Simulation summary

compound & symmetry & functional & remark & result & experiment \\
\hline
Fe$_{24}$AsSe$_{3}$S$_{20}$ & #35 & r²SCAN & - & volume 20 Å³/atom & - \\
IrW (100) surface & #62 & r²SCAN & - & surface energy 3.1 J/m2 & - \\
Sb2SiS6 & C2/c & r²SCAN & - & net moment 0.0 μB/atom & - \\
chalcopyrite ZnSnN2 & I-42d & PBEsol & - & shear modulus 65 GPa; Young's modulus 170 GPa & - \\
Bi$_{2}$MnMgCs & #131 & r²SCAN & - & bulk modulus 20 GPa & - \\
Sr2LaSi & P4/nmm & r²SCAN & the magnetic order is undecided & net moment 0.1 μB/atom & - \\
Sn$_{3}$InCr$_{4}$Ti$_{8}$ & #215 & r²SCAN & - & largest atomic moment 3.32 μB; magnetisation 0.04 T; size of the spin polarisation at Fermi level 86 % & - \\
CO2 & Pa-3 & r²SCAN & - & shear modulus 4 GPa; Young's modulus 11 GPa & Young's modulus = 13.12 GPa (solid, 80 K) \\